Computed values

Compound	Symmetry	Case	Method	Remark	Highest Γ-point phonon frequency [1/cm]
Mg3CdTe4	P-4m2	-	r²SCAN	without LO-TO splitting	282
NaBa₂AgBr₆	R3, rhombohedral	at 1 GPa	GGA-PBEsol	without LO-TO splitting	192
InGa₂N₂Sb	Cm, monoclinic	-	MACE-MPA-0 (machine-learned potential)	without LO-TO splitting	544
PbAl2S4	I422	-	r²SCAN	without LO-TO splitting	511
AgSnSeF	P4/nmm, tetragonal	-	GGA-PBEsol	without LO-TO splitting	236
BaBi2Al2O7	R32	+1.5% biaxial strain in the (0001) plane, other dimensions held	MACE-MPA-0 (machine-learned potential)	without LO-TO splitting	872
TiCu₂Al	Fm-3m, cubic	-0.8% (001) biaxial strain	HSE	without LO-TO splitting	297
RbY₂CsS₄	P-6m2, hexagonal	-	BEEF-vdW	without LO-TO splitting	300
Li₄Be₄AsP₃	Imm2, orthorhombic	-	HSE	without LO-TO splitting	717
CsK₂Br₃	Immm, orthorhombic	at 4 GPa	r²SCAN	without LO-TO splitting	167
Mo2GaC MAX phase	P63/mmc	-1% uniaxial strain along [1-100]	GGA-PBEsol	without LO-TO splitting	646
Nb2IrCo3	R-3m	-	PET-OMat-S (machine-learned potential)	without LO-TO splitting	340
HfTiGe₄	Amm2, orthorhombic	+2.4% (001) biaxial strain	PET-OMat-S (machine-learned potential)	without LO-TO splitting	236
Ni₂B (dinickel boride)	P6₃/mmc, hexagonal	in the Pt₂B lattice	GGA-PBEsol	without LO-TO splitting	459
AgBiOSe	P4/nmm	-1.5% biaxial strain in the (110) plane	HSE	without LO-TO splitting	425
SnZn₃TeSe₃	Pm, monoclinic	-	GGA-PBEsol	without LO-TO splitting	221